1. Ba2BiAlS5 (space group Pnma), (010) surface plane, outermost layer Ba, subsurface S: r2SCAN+rVV10 average surface stress (fxx + fyy)/2 (positive in tension) 0.1 N/m
2. UCoGa5 (space group P4/mmm), (001) surface, ending in half a plane of Co over 2 Ga: DFT-r2SCAN average surface stress (fxx + fyy)/2 (positive in tension) -0.9 N/m